With LDA, we obtain for MgPdGa in P-6m2 (remark: without LO-TO splitting) a highest zone-center phonon frequency of 252 cm-1.

Calculations on As2B2GaSb in Imm2 with PBEsol (remark: without LO-TO splitting) yield a highest zone-center phonon frequency of 641 cm-1.

With PET-MAD-S 1.6 (machine-learned potential), we obtain for B2 AlRh in Pm-3m (remark: without LO-TO splitting) a highest zone-center phonon frequency of 284 cm-1.

With vdW-DF-C09, we obtain for Li4AgI5 in R3m (remark: without LO-TO splitting) a highest zone-center phonon frequency of 344 cm-1.

Calculations on K2Na2Te4Ti in C222 ((100) biaxial strain, ε = +1%) with HSE06 (remark: without LO-TO splitting) yield a highest zone-center phonon frequency of 292 cm-1.

With HSE06, we obtain for TaTiSi in I4/mmm (remark: without LO-TO splitting) a highest zone-center phonon frequency of 430 cm-1.

With HSE12, we obtain for CuSTeY in R-3m (remark: without LO-TO splitting) a highest zone-center phonon frequency of 298 cm-1.

With PBEsol, we obtain for Al2Se4Te in I4/m (-3% strain along [110], no Poisson relaxation) (remark: without LO-TO splitting) a highest zone-center phonon frequency of 403 cm-1.

Calculations on AuLaO2 in R-3m (external pressure of 4 GPa) with r2SCAN (remark: without LO-TO splitting) yield a highest zone-center phonon frequency of 663 cm-1.

Calculations on MoW5 in P4/mmm with HSE06 (remark: without LO-TO splitting) yield a highest zone-center phonon frequency of 269 cm-1.

Calculations on KLaRbTe4Y in P2/m ((001) biaxial strain, ε = -0.8%) with r2SCAN (remark: without LO-TO splitting) yield a highest zone-center phonon frequency of 166 cm-1.

Calculations on Sr2AsI in R-3m (+1.5% uniaxial strain along [1-100]) with r2SCAN (remark: without LO-TO splitting) yield a highest zone-center phonon frequency of 153 cm-1.

Calculations on ordered Mg0.5Cd0.25Zn0.25Se0.5S0.5 in C2 with PBEsol (remark: without LO-TO splitting) yield a highest zone-center phonon frequency of 341 cm-1.

With HSE06, we obtain for KLaS2 in R-3m (-1.5% [1-100] uniaxial strain) (remark: without LO-TO splitting) a highest zone-center phonon frequency of 247 cm-1.

Calculations on BrCl2F4IK4 in Amm2 ((001) biaxial strain, ε = -3%) with PBEsol (remark: without LO-TO splitting) yield a highest zone-center phonon frequency of 366 cm-1.

Calculations on GeTe2 in P41212 with HSE06 (remark: without LO-TO splitting) yield a highest zone-center phonon frequency of 256 cm-1.